{"compound": "TaTi₂C₃", "space_group": "P-3m1, no. 164", "method": "optB88-vdW", "D(E) averaged from about 0.2 eV below to about 0.2 eV above EF [states/eV per atom]": 0.260}
{"compound": "YPdGa₂", "space_group": "Cmcm, no. 63", "method": "r²SCAN", "D(E) averaged from about 0.2 eV below to about 0.2 eV above EF [states/eV per atom]": 0.382}
{"compound": "(001) FeNi₃P₂ surface", "space_group": "C2/c, no. 15", "system": "slab thickness = 10.3 Å", "method": "PBEsol", "D(E) averaged from about 0.2 eV below to about 0.2 eV above EF [states/eV per atom]": 0.611, "DOS spin polarization near EF [%]": -5.19, "largest single-site spin moment (m_max) [μB]": 1.722}
{"compound": "(11-20) MgB surface", "space_group": "R-3m, no. 166", "system": "slab thickness = 4.7 Å", "method": "r²SCAN", "remark": "doubtful", "D(E) averaged from about 0.2 eV below to about 0.2 eV above EF [states/eV per atom]": 0.436}
{"compound": "Ca₄PtAu", "system": "film with its surfaces parallel to the (101) planes, ≈12-Å-thick layer, film plane {111} in the underlying cubic frame, outermost Ca exchanged for Y", "method": "HSEsol+SOC", "D(E) averaged from about 0.2 eV below to about 0.2 eV above EF [states/eV per atom]": 0.724}
{"compound": "(11-20) FeIr₂Pd surface", "space_group": "R-3m, no. 166", "system": "slab thickness = 4.0 Å", "method": "PBEsol", "D(E) averaged from about 0.2 eV below to about 0.2 eV above EF [states/eV per atom]": 1.235, "DOS spin polarization near EF [%]": 5.59, "largest single-site spin moment (m_max) [μB]": 2.659}
{"compound": "Ag₄SnSe₅", "system": "film with its surfaces parallel to the (001) planes, t ≈ 8 Å, outermost Sn atoms replaced with Ti", "method": "LDA", "D(E) averaged from about 0.2 eV below to about 0.2 eV above EF [states/eV per atom]": 0.451}
{"compound": "Ti4CoSn", "space_group": "P4/mcc", "system": "(101) surface, 8.0 Å film", "method": "HSE06", "D(E) averaged from about 0.2 eV below to about 0.2 eV above EF [states/eV per atom]": 0.540}
{"compound": "SrMg2Rh2", "space_group": "P4/mbm", "method": "r²SCAN", "D(E) averaged from about 0.2 eV below to about 0.2 eV above EF [states/eV per atom]": 0.304}
{"compound": "(110) YHfIr₂ surface", "space_group": "P4/mmm, no. 123", "system": "slab thickness = 9.1 Å", "method": "r²SCAN", "D(E) averaged from about 0.2 eV below to about 0.2 eV above EF [states/eV per atom]": 0.599}
{"compound": "Ti₃CoZn₂", "space_group": "P4/mmm, no. 123", "method": "OFR2", "D(E) averaged from about 0.2 eV below to about 0.2 eV above EF [states/eV per atom]": 0.767}
{"compound": "WIr3Co2", "space_group": "C2/m", "method": "r²SCAN", "D(E) averaged from about 0.2 eV below to about 0.2 eV above EF [states/eV per atom]": 0.930, "DOS spin polarization near EF [%]": -37.40, "largest single-site spin moment (m_max) [μB]": 1.835}
{"compound": "LaCrAs2", "space_group": "R-3m", "system": "(11-20) surface, 8.0 Å film", "method": "PBEsol", "D(E) averaged from about 0.2 eV below to about 0.2 eV above EF [states/eV per atom]": 0.489, "DOS spin polarization near EF [%]": 22.53, "largest single-site spin moment (m_max) [μB]": 2.885}
{"compound": "(110) post-perovskite CaIrO₃ surface", "system": "slab thickness = 12.1 Å", "method": "BLYP", "D(E) averaged from about 0.2 eV below to about 0.2 eV above EF [states/eV per atom]": 0.555}
{"compound": "(100) Ba₂ScO₄ surface", "space_group": "I4/mmm, no. 139", "system": "slab thickness = 6.2 Å", "method": "HSE03", "D(E) averaged from about 0.2 eV below to about 0.2 eV above EF [states/eV per atom]": 0.852}
{"compound": "(10-10) ZrCu₂Ga surface", "space_group": "P6₃/mmc, no. 194", "system": "slab thickness = 7.2 Å", "method": "SG4", "D(E) averaged from about 0.2 eV below to about 0.2 eV above EF [states/eV per atom]": 0.561}
{"compound": "TiRh₂", "system": "film with its surfaces parallel to the (010) planes, t ≈ 12 Å, outermost Ti atoms replaced with Ta", "method": "HSE03", "D(E) averaged from about 0.2 eV below to about 0.2 eV above EF [states/eV per atom]": 0.379}
{"compound": "(101) Sc₂Rh₄Pt₂B surface", "space_group": "I4/mmm, no. 139", "system": "slab thickness = 13.8 Å", "method": "PBEsol", "D(E) averaged from about 0.2 eV below to about 0.2 eV above EF [states/eV per atom]": 0.936}
{"compound": "Ti3MoGa2", "space_group": "P4/mmm", "system": "(110) surface, 9.0 Å film", "method": "r²SCAN", "D(E) averaged from about 0.2 eV below to about 0.2 eV above EF [states/eV per atom]": 0.890}
{"compound": "(110) TiNb₂Ru₃ surface", "space_group": "P4/mmm, no. 123", "system": "slab thickness = 6.4 Å", "method": "PBEsol", "D(E) averaged from about 0.2 eV below to about 0.2 eV above EF [states/eV per atom]": 0.911}
{"compound": "HfAlC2", "space_group": "P4/mmm", "system": "(110) surface, 13.5 Å film", "method": "optB88-vdW", "D(E) averaged from about 0.2 eV below to about 0.2 eV above EF [states/eV per atom]": 0.599}
{"compound": "RuIr3", "space_group": "P63/mmc", "system": "(10-11) surface, 9.6 Å film", "method": "HSE06", "D(E) averaged from about 0.2 eV below to about 0.2 eV above EF [states/eV per atom]": 0.820}
{"compound": "(010) Ti₂GaSi₃ surface", "space_group": "Amm2, no. 38", "system": "slab thickness = 7.1 Å", "method": "rMS-RPBEl", "D(E) averaged from about 0.2 eV below to about 0.2 eV above EF [states/eV per atom]": 0.489}
{"compound": "(001) TiGaAl surface", "space_group": "I4₁/amd, no. 141", "system": "slab thickness = 12.0 Å", "method": "HSE06", "D(E) averaged from about 0.2 eV below to about 0.2 eV above EF [states/eV per atom]": 0.320}